First-principles data

In the lab, unstrained In2Ge2O7 (C2/m) shows a band gap of 4.43 eV. When thortveitite-type In2Ge2O7 [C2/m] (+0.5% uniaxial strain along [001]) is calculated with HSE06@PBE, the computed Eg^dir is 3.756 eV.
We ran GW (G₀W₀@PBEsol) on Sb2O2BrI [P4mm] and found that its computed Eg^dir is 2.497 eV.